Computed values

| Compound | Space group | Case | Method | Remark | Result |
|---|---|---|---|---|---|
| WTaGe | P31m | Hf_Ta, substitution level 1/9 | r2SCAN | - | density of states within about 0.4 eV of the Fermi level 0.427 states/eV per atom |
| In5Ni | I4/mcm | neutral V_Ni, 24-atom simulation cell | HSE06 | - | density of states within about 0.4 eV of the Fermi level 0.320 states/eV per atom |
| Sr3CaZn2 | P4/mmm | neutral Sr vacancy (14-fold site), 24-atom cell | EV93 | - | density of states within about 0.4 eV of the Fermi level 0.944 states/eV per atom |
| VHfS2Te2 | P2/m | - | r2SCAN | - | density of states within about 0.4 eV of the Fermi level 0.452 states/eV per atom; spin polarisation near the Fermi level 62.13 %; largest spin moment on one atom 1.504 μB |
| GaNiY | Pnma | neutral Ni_Y, 24-atom simulation cell | rev-vdW-DF2 | - | density of states within about 0.4 eV of the Fermi level 0.691 states/eV per atom |
| Pt2AgGa2 | P4/mbm | neutral Pt vacancy, 30-atom cell | r2SCAN+SOC | - | density of states within about 0.4 eV of the Fermi level 0.244 states/eV per atom |
| Ag2Rh2La3Ge4 | Immm | - | rVV10 | - | density of states within about 0.4 eV of the Fermi level 0.656 states/eV per atom |
| Sn5Ge9 | Imm2 | As_Ge (site 7 of 9), substitution level 1/18 | r2SCAN | - | density of states within about 0.4 eV of the Fermi level 0.161 states/eV per atom |
| PtCaP | P213 | neutral O_i, 24-atom simulation cell | HSE06 | - | density of states within about 0.4 eV of the Fermi level 0.277 states/eV per atom |
| Al7Ag2Mg3 | R-3m | neutral Al_Ag, 48-atom simulation cell | TPSS | - | density of states within about 0.4 eV of the Fermi level 0.350 states/eV per atom |
| Zn2Pd4PtRuSc8 | C2/m | - | PBEsol | - | density of states within about 0.4 eV of the Fermi level 0.655 states/eV per atom; shear modulus (Hill average) 45.00 GPa; Young's modulus (Hill average) 119.8 GPa; highest zone-centre vibration of the computed cell 271.9 cm⁻¹; energy of mixing from Sc4RuPd2Zn and Sc4PtPd2Zn in the R-3m structure -3.567 meV/atom; Poisson's ratio (Hill average) 0.331 |
| InTi3S6 | P-3m1 | - | rVV10 | - | density of states within about 0.4 eV of the Fermi level 0.445 states/eV per atom |
| Zn2Ga | I4/mmm | neutral Zn vacancy, 27-atom cell | HSEsol | doubtful | density of states within about 0.4 eV of the Fermi level 0.226 states/eV per atom |
| Ag7Au3 | P-1 | Ni_Au (next to 10 Ag and 2 Au), substitution level 1/9 | r2SCAN | - | density of states within about 0.4 eV of the Fermi level 0.278 states/eV per atom |
| ZnIr4Nb5 | P4/mmm | Sc_Nb (site 2 of 3), substitution level 1/20 | PBEsol | - | density of states within about 0.4 eV of the Fermi level 0.811 states/eV per atom |
| AlGaPtSc | Cmc21 | - | HSE06 | - | density of states within about 0.4 eV of the Fermi level 0.305 states/eV per atom |
| ZnIr2Sr | R-3m | Ni_Ir, substitution level 1/16 | HSEsol | - | density of states within about 0.4 eV of the Fermi level 0.427 states/eV per atom |
| MoHf4C3N2 | R-3m | - | SG4 | - | density of states within about 0.4 eV of the Fermi level 0.254 states/eV per atom |
| InTiZr2 | P4/mmm | neutral V_Zr, 32-atom simulation cell | r2SCAN | - | density of states within about 0.4 eV of the Fermi level 1.093 states/eV per atom |
| Co2NiSe4 | I41/amd | P_Se, substitution level 1/16 | r2SCAN | - | density of states within about 0.4 eV of the Fermi level 0.553 states/eV per atom |
| La2Sc2In2O | I4/mmm | Ge substituting for In, 1 in 10 | HSE06 | - | density of states within about 0.4 eV of the Fermi level 0.482 states/eV per atom |
| Pt3VSSe7 | Pm | - | N12 | - | density of states within about 0.4 eV of the Fermi level 0.357 states/eV per atom; spin polarisation near the Fermi level 44.58 %; largest spin moment on one atom 1.402 μB |
| Rh23MoTi8 | P4/mmm | - | LDA | - | density of states within about 0.4 eV of the Fermi level 0.856 states/eV per atom |
| W2Nb2S7Se | P1 | neutral Se_W (next to 5 S and 1 Se), 24-atom simulation cell | HSE06+D3(BJ) | - | density of states within about 0.4 eV of the Fermi level 0.219 states/eV per atom |